rhombohedral InGa2AlO6 [R3] (+1.5% uniaxial strain along [0001]) was studied in MACE-MPA-0 (machine-learned potential), where its energy relative to the unstrained structure equals 1.725 meV per atom and its uniaxial stress (tension positive) equals 3.595 GPa.
Within LDA, hexagonal TaNbC2 [P-6] is found to have an electronic density of states near the Fermi level (within about 0.4 eV) of 0.529 states/eV per atom.
Within PET-OMAD-S (machine-learned potential), trigonal Ti2HfCN2 [P3m1] (-4.5% biaxial strain in the (11-20) plane, other dimensions held) is found to have an energy relative to the unstrained structure of 88.64 meV per atom and an average in-plane stress (tensile positive) of -34.57 GPa.
Within LDA, W3MoS8 [Imm2] (+2.25% biaxial strain in the (010) plane, other dimensions held) is found to have a hole effective mass (harmonic mean over directions) of 0.587 m₀.
Within PET-OMAD-S (machine-learned potential), hexagonal In3CuS3Te2 [P-62m] is found to have a ΔEf of -0.15 eV per atom.
Within PBE, hexagonal ScAuSi [P-6m2] is found to have a ΔEf of -0.76 eV per atom.
Experimentally, TiO2 (anatase, I41/amd) has a smallest direct gap of 3.5 eV. Within HSE06, baddeleyite-type TiO2 [P21/c] is found to have a computed direct gap Eg,dir of 3.839 eV.
orthorhombic HfZrTi2Ge4Si4 [C222] was studied in PBEsol, where its average volume per atom equals 15.8 A^3/atom.